Calculated properties

When a (101̄0) slab of Hf₆PtP₂ in P6̄2m (19.0 Å film) is calculated with HSE, the electron work function is 3.86 eV. When a (001)-oriented film of TiNiAl₂ (about 12 Å thick (on the ordered crystal's own axes), with Ag for the outermost Al) is calculated with rMS-RPBEl, the electron work function is 3.97 eV. When a neutral Ni vacancy in a sheet of NiTeS (36-atom cell) is calculated with r²SCAN (remark: doubtful), the electron work function is 4.45 eV. When a two-dimensional crystal of Li₂RuBr₆ in P3̄1m (1 layer) is calculated with r2SCAN+D3(BJ)-ATM (remark: doubtful: the run may have ended in a false, metastable or unconverged electronic or spin state), the electron work function is 6.47 eV. When a (100) slab of TaZn₈ in I4/mmm (8.2 Å film) is calculated with r²SCAN, the electron work function is 4.22 eV. We ran HSE on a (100) slab of Ti₄Nb₄Zn in I4/mmm (14.0 Å film) and found that its electron work function is 3.51 eV. We ran GGA-PBEsol on the (10-10) surface of Ti2Co3Si in P63/mmc (4.1 Å film) and found that its electron work function is 4.18 eV. We ran r²SCAN on a (311) film of Ag (about 10 Å thick) and found that its electron work function is 4.13 eV. We ran r²SCAN on a (100) slab of YRuSi in P4/nmm (6.2 Å film) and found that its electron work function is 3.75 eV. When a (101̄1) slab of Ta₅Nb₂Co₆ in R3̄m (4.2 Å film) is calculated with GGA-PBEsol, the electron work function is 4.19 eV. When the (110) surface of USb in Pm-3m (7.8 Å film) is calculated with PBEsol+SOC, the electron work function is 3.79 eV. When a (100) slab of LaPt₂Zn₂ in I4/mmm (6.0 Å film) is calculated with GGA-PBEsol (remark: doubtful), the electron work function is 3.83 eV. We ran r²SCAN on a (110) slab of Co₄Pt₃Pd₂Ni in P4/mmm (3.8 Å film) and found that its electron work function is 5.08 eV. When a (010) slab of Fe₂Pt₃Al in Cmmm (11.7 Å film) is calculated with HSE, the electron work function is 4.72 eV. When a (100)-oriented film of ZrMo₄ (about 7 Å thick ({210} on the underlying cubic axes), with Nb for the outermost Mo) is calculated with optPBE-vdW, the electron work function is 4.32 eV. We ran GGA-PBEsol on a (110) slab of NbWMo₂ in F4̄3m (6.7 Å film) and found that its electron work function is 4.77 eV. We ran GGA-PBEsol on a (101̄0)-oriented film of MgY₃N (about 8 Å thick ({211} on the underlying cubic axes), with Lu for the outermost Y) and found that its electron work function is 3.07 eV. When a (111)-oriented film of Y₂Ni₆B (about 9 Å thick (on the ordered crystal's own axes)) is calculated with GGA-PBEsol, the electron work function is 3.78 eV. We ran r2SCAN+SOC on the (010) surface of Ge5Si3C2 in Imm2 (7.3 Å film) and found that its electron work function is 4.75 eV. We ran GGA-PBEsol on the (100) surface of LaAuZn2Si in Imm2 (12.7 Å film) and found that its electron work function is 3.88 eV. When a (110) slab of TaMn in Pm3̄m (6.4 Å film) is calculated with r²SCAN, the electron work function is 4.71 eV. We ran r²SCAN on a (110) slab of Ta₄NbW₅ in P4/mmm (9.1 Å film) and found that its electron work function is 4.82 eV. We ran r2SCAN+SOC on a (110) slab of Pt₃Cu in P4/mmm (7.7 Å film) and found that its electron work function is 5.43 eV. We ran GGA-PBEsol on a (101̄0) slab of TiNiGa in P6̄2m (17.4 Å film) and found that its electron work function is 4.33 eV.